DFT results

r2SCAN with spin–orbit coupling predicts that p-type carriers in Al$_{6}$B$_{5}$F$_{3}$O$_{15}$ (P6$_{3}$/m, hexagonal) (remark: The holes are so heavy that they may hop rather than move in bands, which the calculation assumes) has a peak thermoelectric power factor per relaxation time at 600 K of 13 ×10¹⁰ W/(m K² s) and a peak thermoelectric power factor per relaxation time at 900 K of 13 ×10¹⁰ W/(m K² s).